Simulation summary

When GaAlAs2 (R3m) is calculated with r²SCAN+rVV10, the density is 4.53 g/cm³, the energy above competing phases is 2 meV/atom and the cohesive energy is 3.75 eV/atom.